Simulation summary

Formula & System & Theory & Remark & Result \\
\hline
Si–Si bond breaking by HF attack on SiH(SiH3)2-SiH3 in water (cluster model for Si) & with 4 extra explicit water molecules and 1 M etchant, via a direct route with no adduct, other than the lowest route identified & ωB97M-V/SMD//B3LYP-D4 & this method missed its lab check & Gibbs free energy barrier at 25 °C (largest rise from the reactants or any preceding minimum) 123.1 kJ mol⁻¹ \\
hydrolysis of SiH(OH)2–GeH3 (a cluster mimicking SiGe) at the Si–Ge bond promoted by NH3(aq) & 3 additional explicit water molecules, 1 M etchant, associative mechanism & LC-ωPBE-D3(BJ)/SMD//B3LYP-D4 & this method missed its lab check; ωB97M-V's barriers for Ge and SiGe are far above those from measured etch rates & Gibbs free energy barrier at 25 °C (largest rise from the reactants or any preceding minimum) 51.5 kJ mol⁻¹; lg(k/s⁻¹) per bond from Eyring theory at 25 °C and c(etchant) = 1 mol/L 3.8 \\
the aqueous cleavage of the Si-Si bond of SiF-Si at a corner of a ten-atom cage cut from silicon and capped with H, as on a (111) face (a cluster model of silicon) by HF with H3O⁺ & 3 further explicit waters, etchant at 1 mol/L, its parts already together, an alternative to the lowest path found, associative path & PBE0-D3(BJ)/SMD//B3LYP-D4 & this method missed its lab check; rough, as a constrained structure stands in for a saddle & Gibbs free energy barrier at 25 °C (largest rise from the reactants or any preceding minimum) 135.2 kJ mol⁻¹ \\
HF2⁻ attack on a HfF3-OHf(OH)3 cluster representing HfO2 with Hf–O bond rupture in aqueous medium & 3 additional explicit water molecules, 1 M etchant, pathway in which the metal first binds the incoming group & ωB97M-V/C-PCM//B3LYP-D4 & this method missed its lab check; the metal has fewer neighbors than in many solids, so may react far more easily than its film; the metal may hold too few waters; ωB97M-V's barriers on metals are below measured ones; forms with a further bridge, which can be much lower, were left out & Gibbs free energy barrier at 25 °C (largest rise from the reactants or any preceding minimum) 57.1 kJ mol⁻¹; lg(k/s⁻¹) per bond from Eyring theory at 25 °C and c(etchant) = 1 mol/L 2.8 \\
breaking of the Si-O bond in a cluster model of SiO2, Si(OH)F2-OSiH3, on reaction with F⁻ in the aqueous phase & associative alternative to the lowest reaction path identified, at 1 M etchant with 4 more explicit waters & r2SCAN-D4/SMD//B3LYP-D4 & this method missed its lab check; the vibrations don't confirm a saddle & Gibbs free energy barrier at 25 °C (largest rise from the reactants or any preceding minimum) 55.2 kJ mol⁻¹ \\
scission of the hafnium–oxygen bond of Hf(OH)3-OZr(OH)3, a cluster model of doped or mixed HfO2, by HF in water & explicit solvation by 3 extra H2O, etchant conc. 1 M, alternate mechanism to the lowest found, via initial addition of the new ligand to the metal & LC-ωPBE-D3(BJ)/SMD//B3LYP-D4 & this method missed its lab check; the metal has fewer neighbors than in many solids, so may react far more easily than its film; the metal may hold too few waters; ωB97M-V's barriers on metals are below measured ones; forms with a further bridge, which can be much lower, were left out & Gibbs free energy barrier at 25 °C (largest rise from the reactants or any preceding minimum) 51.9 kJ mol⁻¹ \\
rupture of the silicon–oxygen bond of the low-k organosilicate model compound Si(CH3)F2-OSiH3 by the HF2⁻ anion in an aqueous medium & associative alternative to the lowest reaction path identified, at 1 M etchant with 3 more explicit waters & ωB97M-V/SMD//B3LYP-D4 & this method missed its lab check; the vibrations don't confirm a saddle & Gibbs free energy barrier at 25 °C (largest rise from the reactants or any preceding minimum) 50.3 kJ mol⁻¹ \\
the aqueous cleavage of the Si-C bond of Si(CH3)(OH)2-CH3 (a cluster model of a low-k organosilicate) by HF & 3 further explicit waters, etchant at 1 mol/L, dissociative path & DLPNO-CCSD(T)/CBS//B3LYP-D4 plus ωB97M-V/SMD solvation & this method missed its lab check & Gibbs free energy barrier at 25 °C (largest rise from the reactants or any preceding minimum) 178.7 kJ mol⁻¹; lg(k/s⁻¹) per bond from Eyring theory at 25 °C and c(etchant) = 1 mol/L -18.5 \\